As measured, bulk CoPS (pyrite-type derivative, tetragonal) has a band gap of 0.4 eV (298 K). Calculations on the (110) surface of CoPS [P21/c] (11.3 Å film) with vdW-DF3-opt1 yield a theoretical band gap of 0.00 eV.
Calculations on AlLiRb2F6 [P-3m1, trigonal] with HLE16 yield a theoretical band gap of 9.70 eV.